{"formula": "amorphous In-Ga-Zn oxide (In:Ga:Zn = 4:1:1)", "case": "O atom (neighbours Zn at 1.95 Å (which has 4 O), Zn at 1.99 Å (4 O), In at 2.07 Å (5 O), In at 2.20 Å (6 O)), defect-free, quenched sample 6, 1 eV broadening, energy scale calibrated to ZnO's measured peak", "xc": "r²SCAN with half a core hole", "remark": "such values missed their lab check; a learned potential made the glass", "E_onset (O K-edge, σ = 0.25 Mb) [eV]": 532.08, "centre of gravity of the oxygen K-edge X-ray absorption spectrum over 528–548 eV [eV]": 538.74, "O K-edge NEXAFS peak position (1st of 2) [eV]": 536.1, "energy of the 2nd of 2 maxima in the oxygen K-edge X-ray absorption spectrum [eV]": 539.8}
{"formula": "rutile germanium dioxide", "case": "oxygen vacancy, spin state with total moment 1 μB for defect charge +1 and 0 μB for defect charge 0", "xc": "HISS", "remark": "one charge is never the lowest (negative U); such values missed their lab check", "0 K emission peak width (FWHM) for capture of a VBM hole by the 0 charge state [eV]": 0.65}
{"formula": "hydroxylated α-Al2O3(0001) (15.3 bridging OH/nm²)", "case": "band of the bend of OH bonded to two Al (mixed with the Al-O stretch of OH bonded to two Al; the 3rd highest in wavenumber of 4 such; 2 modes per cell) at the reacting site after the step O-H* + Hf(MeCp)2Me(OMe) → O-Hf(MeCp)2(OMe)* + CH4, 1.4 nm² surface cell", "xc": "r²SCAN+rVV10", "remark": "not checked against measurements; the product may have lower forms; less sure, as it couples to atoms that were held", "IR intensity per cell from the dynamic dipole normal to the surface [km/mol]": 26}
{"formula": "hafnium-doped α-Ga2O3, R-3c, with Hf substituting for 1.56% of the Ga atoms (6.5×10²⁰ /cm³)", "case": "periodically repeated neutral dopants, lattice constants fixed at the undoped r2SCAN values, no SOC", "xc": "DFT-r2SCAN", "remark": "the same calculation in HSE06 missed its lab check", "rigid-band conductivity effective mass of the pure host at the same free-electron density [m_0]": 0.374, "unscreened free-carrier plasma energy from rigid filling of the undoped host's conduction bands to the same electron concentration [eV]": 1.55}
{"formula": "aqueous reaction HF + H16Ge10O (SMILES [OH][Ge]12[GeH2][GeH]3[GeH2][GeH]([GeH2][GeH]([GeH2]3)[GeH2]1)[GeH2]2) → H17FGe10O (SMILES [OH][Ge]1([F])[GeH2][GeH]2[GeH2][GeH]([GeH3])[GeH2][GeH]([GeH2]2)[GeH2]1)", "case": "un-ionized molecules at 1 M in pure water, without explicit solvation", "xc": "ωB97M-V/C-PCM//B3LYP-D4", "remark": "checked against only a few measurements", "free energy of reaction ΔGr (T = 25 °C) [kJ mol⁻¹]": -5.6}
{"formula": "hexagonal lanthanum oxide", "sg": "P-3m1, no. 164", "case": "substitutional zinc impurity at the lanthanum site, charge 0, spin 1/2, about Cs symmetry, nucleus: La with 7 O at 2.32 to 2.84 Å, 5.28 Å from the atom with the most spin, mean of 2 alike", "xc": "DD-PBE0 on HSE06 geometries", "remark": "a lower, rearranged state exists", "Voronoi spin population of the atom [electrons]": 0.000}
{"formula": "amorphous In-Zn oxide (In:Zn = 1:5)", "case": "O atom (of a hydroxyl; neighbours Zn at 1.97 Å (which has 4 O), Zn at 2.01 Å (4 O), Zn at 2.02 Å (4 O); H at 1.032 Å; 1.03 Å from the defect) at interstitial H (charge +1; as a hydroxyl; nearest metals Zn at 2.3 Å, Zn at 2.3 Å, Zn at 2.6 Å, Zn at 2.6 Å and Zn at 2.7 Å)", "xc": "HSE06 on r²SCAN geometries", "remark": "such values missed their lab check; a learned potential made the glass", "nuclear quadrupole coupling constant C_Q of ¹⁷O [MHz]": 3.37, "quadrupolar asymmetry parameter ηQ": 0.69}
{"formula": "unmodified nickel (111)", "case": "ordered monolayer of the thiol C11H24OS (R-SH → RS* + ½ H2, R = 11-hydroxyundecyl), 1-molecule cell, 3.85 molecules/nm²", "xc": "rev-vdW-DF2", "remark": "not checked against measurements", "reaction energy per molecule relative to the uncoated surface and gas-phase molecules (negative = favorable) [eV]": -2.61, "area-normalized reaction energy with respect to the uncoated substrate and the vapor (negative values favorable) [eV/nm²]": -10.1, "work function of the surface without the monolayer [eV]": 5.37}
{"formula": "AlH(CH3)2 adsorbed on Al-terminated θ-CuAl2(001) precovered with 3.8 (Cp) per nm²", "case": "supercell area of 1.83 nm²", "xc": "rev-vdW-DF2", "remark": "the surface itself rearranges; an adsorbed state may be short-lived; the search may have missed a lower arrangement of the layer", "internal Al-C bond length of the adsorbate [angstrom]": 1.98, "internal Al-H bond length of the adsorbate [angstrom]": 1.61}
{"formula": "clean (110)-oriented InAs surface", "case": "reaction Zn(CH3)2(g) → ZnCH3* + CH3* (dissociative adsorption; ZnCH3 goes to the As atom and CH3 to the In atom) at two bonded surface atoms (bare In and bare As), 1.57 nm² supercell", "xc": "RPBE//r²SCAN+rVV10", "remark": "r2SCAN+rVV10 missed its lab check on barriers", "energy barrier measured from the adsorbed state [eV]": 0.14, "ΔE‡ measured from the infinitely separated reactants [eV]": 0.48, "activation energy for the back reaction [eV]": 0.62, "ΔE‡_overall, largest rise from any state to a subsequent one [eV]": 0.48}
{"formula": "wurtzite AlN", "sg": "P63mc", "case": "vacancy of Al next to a vacancy of N, net spin 0 μB at charge 0 and 1 μB at charge -1", "xc": "DFT-HSE06", "acceptor ionization energy (1−/0) [eV]": 2.39, "(1−/0) defect level below the bottom of the conduction band [eV]": 3.21}
{"formula": "zinc-doped wurtzite BeO (16.7% of cation sites)", "case": "unstressed, one Be40Zn8O48 SQS, uniform polarity inversion across the flat-layer hexagonal state", "xc": "DFT-PBEsol", "½ΔP on switching, c-axis component [μC/cm2]": 115.4}
{"formula": "a-InGaZnO4 at a low density of 5.24 g/cm³", "case": "O atom (bonded to 1 In, 1 Ga and 1 Zn; 3.22 Å from the defect) at an O vacancy with one H 2.6 Å away (charge -1; as H on metal; the missing O was bonded to 2 In and 2 Zn; the metals nearest to the vacant site are In at 1.6 Å, In at 2.0 Å, Zn at 2.2 Å, Zn at 2.3 Å and Ga at 3.4 Å)", "xc": "DFT-r2SCAN", "remark": "not checked against measurements; a learned potential made the glass; metals trap two of the electrons, and in HSE06 such forms are almost never as stable as charge +1; without the cell's charged background, about 0.2 eV higher per unit of positive charge; with the core hole its sign may differ", "initial-state O 1s core-level binding energy shift relative to the O average in the defect-free film [eV]": -0.42, "change in the atom's initial-state O 1s binding energy on introducing the defect [eV]": -0.37}
{"formula": "amorphous In-Ga oxide (In:Ga = 1:5)", "case": "O atom (bonded to 3 Ga at 1.83 to 2.04 Å) (the higher in coupling of 2 such), defect-free, quenched sample 3", "xc": "LAK on r²SCAN geometries", "remark": "such values missed their lab check; a learned potential made the glass", "nuclear quadrupole coupling constant C_Q of ¹⁷O [MHz]": 5.64}
{"formula": "Co grown on Co(0001) by thermal ALD from cobaltocene and H2O2", "case": "doses: 10 Pa for 2 s then 100 Pa for 10 s, with 5 s purges", "xc": "a mean-field microkinetic model on rev-vdW-DF2 (worse than guessing on published processes)", "remark": "this model missed its lab check; may miss an oxide, with no Hubbard U; the model has no sink for the precursor's carbon, so any that stays limits growth; rests on which adsorbates are assumed to crowd each other; the precursor may go on decomposing, so the real window may end far lower; the film may be impure", "low-temperature edge of the ALD window for temperatures scanned from 50 to 400 °C [°C]": 275}
{"formula": "monoclinic HfO2", "sg": "P21/c", "case": "Ba on Hf's site next to W on Hf's site, charge -2, spin 1, about C1 symmetry, nucleus: Ba with 8 O at 2.35 to 3.34 Å, part of the defect, 3.38 Å from the atom with the most spin", "xc": "PBEsol on HSE06 geometries", "remark": "the isotropic part lacks core polarization", "isotropic ¹³⁷Ba hyperfine coupling a [MHz]": 4.22, "anisotropic ¹³⁷Ba hyperfine parameter b (A∥ = a + 2b) [MHz]": 0.61}
{"formula": "am-Ga2O3", "case": "O atom (bonded to 3 Ga; 3.86 Å from the defect) at interstitial H (charge -1; as a hydroxyl; nearest metals Ga at 2.4 Å, Ga at 2.5 Å, Ga at 2.8 Å, Ga at 3.0 Å and Ga at 3.0 Å)", "xc": "HSE06 on r²SCAN geometries", "remark": "such values missed their lab check; a learned potential made the glass; metals trap two of the electrons; includes a lasting rearrangement of the glass", "nuclear quadrupole coupling constant C_Q of ¹⁷O [MHz]": 6.18}
{"formula": "gaseous Sc(OH)(OEt)2", "case": "name: diethoxo(hydroxo)scandium", "xc": "G0W0@ωB97X-D3(BJ)//ωB97X-D3(BJ)", "remark": "not checked against measurements", "binding energy of occupied level 7, counted from the highest, with levels of like energy grouped [eV]": 15.2, "binding energy of occupied level 8, counted from the highest, with levels of like energy grouped [eV]": 15.5, "binding energy of occupied level 9, counted from the highest, with levels of like energy grouped [eV]": 15.8, "binding energy of occupied level 10, counted from the highest, with levels of like energy grouped [eV]": 15.9, "binding energy of occupied level 11, counted from the highest, with levels of like energy grouped [eV]": 19.9, "binding energy of occupied level 12, counted from the highest, with levels of like energy grouped [eV]": 23.6}
{"formula": "H dissociation step SiH3N(C(CH3)(NCH(CH3)2))(CH(CH3)2)(ad) → SiH2N(C(CH3)(NCH(CH3)2))(CH(CH3)2)(ad) + H(ad) on the Co/Si-terminated CoSi2(110) slab", "xc": "optB88-vdW//rev-vdW-DF2", "remark": "the same calculation in rev-vdW-DF2 missed its lab check; a lower, chelated state may have been missed; it probably has a faster way to split", "forward activation barrier from the adsorbed reactant [eV]": 0.57}
{"formula": "low-cristobalite SiO2 (101) facet terminated by single silanols at 4.9/nm²", "case": "surface O atom (bonded to Si, and to Mo of the adsorbate; 0.4 Å below the adsorbate-free surface's top heavy atom) beside the adsorbed product of the step O-Mo(NtBu)2(NMe2)* + H2S → O-Mo(NtBu)2(SH)* + HNMe2 (earlier: Mo(NtBu)2(NMe2)2 binds at O-H and loses NMe2 as HNMe2), coverage = 0.61/nm2", "xc": "r²SCAN on r²SCAN+rVV10 geometries", "remark": "the product may have lower forms", "Bader charge on O in the ground state [e]": -1.41, "Bader charge of O with the core hole (hole charge included) [e]": -0.83}
{"formula": "amorphous oxide with a metal composition of In:Ga:Zn = 1:3:6", "case": "O atom (neighbours Zn at 1.90 Å (which has 3 O), Zn at 1.93 Å (3 O), Zn at 1.99 Å (4 O), Zn at 2.08 Å (4 O); H at 2.29 Å; 1.85 Å from the defect) at an O vacancy with one H 4.0 Å away (charge 0; as H on metal; the missing O was bonded to 1 Ga and 3 Zn; the metals nearest to the vacant site are Zn at 1.6 Å, Zn at 1.7 Å, Zn at 1.8 Å, Zn at 3.5 Å and Zn at 3.5 Å)", "xc": "LAK on r²SCAN geometries", "remark": "a learned potential made the glass; this form is never the stable one in HSE06", "l = 0 component of the spin population in the atom's PAW augmentation sphere [electrons]": 0.005, "on-site p spin magnetisation within the PAW radius [electrons]": 0.104}
{"formula": "isolated Rh atom dissolved interstitially in an amorphous Si-rich SiN:H dielectric (H atomic fraction 13%)", "case": "defect charge +1, ensemble average over cells", "xc": "HSE06 on r²SCAN geometries", "remark": "not checked against measurements; the glass is a bond-switching model; an electronic state is unsure; a lower path may be missing; the glass settles at the lowest site, which raises the barrier", "ΔE‡ for 10 Å migration from the lowest-energy site [eV]": 3.13}
{"formula": "amorphous oxide with a metal composition of In:Ga:Zn = 3:1:1", "case": "In atom (neighbours O at 2.13, 2.13, 2.20, 2.30 and 2.40 Å; H at 1.86 Å; nearest metal Ga at 2.93 Å; 1.86 Å from the defect) at an O vacancy with one H 2.8 Å away (charge -1; as H on metal; the missing O was bonded to 3 In; the metals nearest to the vacant site are In at 1.6 Å, In at 1.8 Å, In at 2.3 Å, In at 3.2 Å and Ga at 3.6 Å)", "xc": "LAK on r²SCAN geometries", "remark": "such values missed their lab check, which had only other elements; a learned potential made the glass; it may ionize in a larger cell; metals trap two of the electrons, and in HSE06 such forms are almost never as stable as charge +1", "¹¹⁵In nuclear quadrupole coupling constant (C_Q) [MHz]": 235, "quadrupolar asymmetry parameter ηQ": 0.86}
{"formula": "antipolar o-HfO2 (Pbca) with 6.25% Ag cation substitution compensated by 4.69% vacancies on the O sublattice", "case": "zero pressure, one Hf30Ag2O61 SQS", "xc": "HSE06 on r²SCAN+rVV10 geometries", "remark": "not checked against measurements", "calculated energy band gap (counting any defect levels) [eV]": 4.0}